Calculated properties

[r2SCAN ΔSCF on r2SCAN+rVV10 geometries] amorphous Al2O3 with 7.2 F per nm², Cl atom (bonded to B) of intact adsorbed BCl3, coverage 0.90 per nm² (remark: its lab check passed, but had no case like this; one small patch, and a learned potential made the glass; the surface is metastable, as it has a lower form; partly dissociated, with a bond stretched by over 18%; at best metastable, as a reacted form is lower; a bond of the surface opens): core-level Cl 2p3/2 binding energy (from the vacuum level of the adsorbate-free surface, calibrated to one measured line) = 205.60 eV
[HSE06 on r2SCAN geometries] am-InGaZnO4, O atom (bonded to 1 Ga and 2 Zn; 3.05 Å from the defect) at interstitial H (charge +1; as a hydroxyl; nearest metals Zn at 2.3 Å, Zn at 2.6 Å, Zn at 2.6 Å, Zn at 2.7 Å and Ga at 2.8 Å) (remark: such values missed their lab check; a learned potential made the glass): quadrupole coupling C_Q of ¹⁷O = 5.05 MHz